Computed values

gas-phase dissociative ionization e⁻ + GaMe(OMe) → GaMe + OCH3⁺ (rearranged) + 2 e⁻ | B2GP-PLYP-D3(BJ)//ωB97X-D3(BJ) (remark: not checked against measurements) | thermodynamic threshold (T = 0 K) 9.55 eV
gas-phase dissociative electron attachment e⁻ + SiH2(iBu) → SiH2 + iBu⁻ | CCSD(T)//ωB97X-D3(BJ) (remark: not checked against measurements) | thermodynamic threshold (T = 0 K) 2.52 eV
gas-phase negative ion formation via e⁻ + FeH(CO)3 → Fe(CO)3⁻ + H | r²SCAN-D4//ωB97X-D3(BJ) (remark: not checked against measurements; a ground state's spin is unsure) | thermodynamic threshold (T = 0 K) 0.68 eV
gas-phase negative ion formation via e⁻ + SiHI → SiH⁻ + I | ωB97M-V//ωB97X-D3(BJ) (remark: not checked against measurements) | thermodynamic threshold (T = 0 K) 1.86 eV
gas-phase dissociative ionization e⁻ + Sn(SMe)4 → Sn(SMe)3 + SMe⁺ + 2 e⁻ | r²SCAN-D4//ωB97X-D3(BJ) (remark: not checked against measurements) | thermodynamic threshold (T = 0 K) 11.67 eV
gas-phase dissociative electron attachment e⁻ + GeMeCl3 → GeCl3⁻ + CH3 | r²SCAN-D4//ωB97X-D3(BJ) (remark: not checked against measurements) | thermodynamic threshold (T = 0 K) -0.66 eV
gas-phase ion-pair formation e⁻ + SiH(NMe2)2 → SiH(NMe2)⁺ + NMe2⁻ + e⁻ | CCSD(T)//ωB97X-D3(BJ) (remark: not checked against measurements) | thermodynamic threshold (T = 0 K) 9.75 eV
dissociative electron capture by gaseous Ta(O)H2 to give TaH2 + O⁻ | PBE0-D3(BJ)//ωB97X-D3(BJ) (remark: not checked against measurements; a ground state's spin is unsure) | thermodynamic threshold (T = 0 K) 6.93 eV
the gas-phase dissociative electron attachment e⁻ + CoCl(CO) → CoCl⁻ + CO | r²SCAN-D4//ωB97X-D3(BJ) (remark: not checked against measurements) | thermodynamic threshold (T = 0 K) 0.76 eV
NH3⁺ + HfF3 + 2e⁻ fragmentation channel of gas-phase HfF3(NH3) under electron impact | PBE0-D3(BJ)//ωB97X-D3(BJ) (remark: not checked against measurements) | thermodynamic threshold (T = 0 K) 10.90 eV
gas-phase dissociative electron attachment e⁻ + TMDSO → (CH3)2SiHOSi(CH3)2 + H⁻, parent molecule: 1,1,3,3-tetramethyldisiloxane | PBE0-D3(BJ)//ωB97X-D3(BJ) (remark: not checked against measurements) | thermodynamic threshold (T = 0 K) 3.22 eV
electron-impact ion-pair formation from gas-phase RhFCl2 giving RhCl2⁺ and F⁻ | CCSD(T)//ωB97X-D3(BJ) (remark: not checked against measurements; a ground state's spin is unsure) | thermodynamic threshold (T = 0 K) 9.68 eV